First-principles data

With DFT (PBEsol), we obtain for the (110) surface of Hf5In (space group P4/mmm) (4.4 Å film) a surface energy per unit area of 1.58 J/m².
With DFT (PBEsol), we obtain for the (11-20) Y2ScN3 surface (space group P-3m1, #164) (6.7 Å film) a surface energy per unit area of 2.19 J/m².